Crystal	Symmetry	Method	Result
BaPb2Te3	P-3m1	r2SCAN	volume 37.9 Å3/atom
Ba2Ag2S2Se	C2/m	r2SCAN	hole eff. mass (directional harmonic avg.) 0.857 m0